DFT results

Calculations on ScB5N6 (space group P-6m2) with PBE+D3(BJ) yield an E_form of -0.1 eV/atom.